DFT results

amorphous Al2O3 with 7.2 OH per nm², reaction MoCl5 → MoCl4* + Cl* at a full inhibitor layer of methanesulfonic acid (bound by MeSO3H + OH* → CH3SO3* + H2O; 3.6 per nm²), 1.11 nm² cell by r²SCAN+rVV10 (remark: one patch of a glass that a learned potential made; the slab has a lower form) -> d(Mo–O) of the reacting pair at the TS 2.09 Å, d(Cl–Al) of the reacting pair at the TS 2.57 Å, d(Mo–Cl) of the reacting pair at the TS 2.88 Å, d(O–Al) of the reacting pair at the TS 1.88 Å
amorphous HfO2 bearing 6.7 OH groups per square nanometer, surface Hf atom (bonded to 6 O, and to N of the adsorbate; 3.0 Å below the adsorbate-free surface's top heavy atom) beside reacted Sn(NMe2)4 (turned into C8H25N4Sn (with H from the slab, on Hf and O)), coverage 0.84 per nm² by r²SCAN ΔSCF on r²SCAN+rVV10 geometries (remark: its lab check passed, but had no case like this; one small patch, and a learned potential made the glass; other products may be lower; less sure for a transition metal in a compound) -> Hf 4f7/2 binding energy shift relative to the substrate peak 0.40 eV, initial-state contribution to the Hf 4f7/2 core-level shift relative to the substrate peak 0.41 eV, final-state (screening) contribution to the Hf 4f7/2 binding energy shift from the substrate line -0.01 eV
amorphous InGaZnO4 of low density (5.53 g/cm³), In atom (bonded to 6 O; 3.46 Å from the defect) at interstitial H (charge +1; as a hydroxyl; nearest metals Ga at 2.4 Å, Ga at 2.5 Å, In at 2.7 Å, Ga at 2.8 Å and In at 3.5 Å) by r2SCAN meta-GGA (remark: such values missed their lab check, which had only other elements; a learned potential made the glass; the sign means little, as η is near 1) -> C_Q (e²qQ/h) of ¹¹⁵In -142 MHz, asymmetry parameter of the nuclear quadrupole interaction 0.92
amorphous SiO2 surface bearing 4.1 OH groups per nm², reaction Ru(PhEt)(Et-chd) → Ru(PhEt)* + Et-chd (Ru(PhEt)(Et-chd) = (1-ethyl-1,4-cyclohexadiene)(ethylbenzene)ruthenium) at a full inhibitor layer of acetic acid (bound by AcOH + OH* → C2H3O2* + H2O; 3.4 per nm²), less one molecule per cell,, 1.45 nm² cell, gas at 10 Pa by transition-state theory on r²SCAN+rVV10 (remark: not checked against measurements; crowded by its periodic images; from a constrained structure, not a true saddle; one patch of a glass that a learned potential made; the constraint may raise the top; the slab has a lower form; the true top may be higher; with estimated vibrations) -> Arrhenius activation energy of the reaction from the adsorbed state at 250 °C 2.47 eV, log10(A / s⁻¹) for the reaction from the adsorbed state at 250 °C 13.1, log10(k/s⁻¹) from the adsorbed state at 250 °C -10.7